Calculated properties

triclinic tantalum silver bromide (Ta₂AgBr₁₂) [P1̄, No. 2] | r2SCAN meta-GGA (remark: doubtful: it includes the strain energy of another functional's geometry) | heat of formation: -1.04 eV atom⁻¹
cubic yttrium aluminum nitride (Y₆Al₂N) [Fm3̄m, No. 225] | revTPSS (remark: doubtful: it includes the strain energy of another functional's geometry) | heat of formation: -0.60 eV atom⁻¹
tetragonal sodium magnesium cadmium arsenide (Na₂MgCdAs₂) [P4̄m2, No. 115] | PBEsol+D3(BJ) | heat of formation: -0.53 eV atom⁻¹
tetragonal intermetallic CrNi₄ [I4/m, No. 87] | TM (remark: doubtful: it includes the strain energy of another functional's geometry) | heat of formation: 0.02 eV atom⁻¹
BaSrSbF [P4/nmm] | r²SCAN+D4 | heat of formation: -2.23 eV atom⁻¹
Hf2Ta3NbC4 [C2] | GGA-PBEsol | heat of formation: -0.74 eV atom⁻¹
tetragonal intermetallic Ti₃In [P4/mmm, No. 123] | SOGGA | heat of formation: -0.13 eV atom⁻¹
SnO2 [Pnma] | SCAN+rVV10 | heat of formation: -1.77 eV atom⁻¹; vs experimental value: SnO2 (tetragonal, P42/mnm): formation enthalpy = -580.7 kJ/mol (298 K)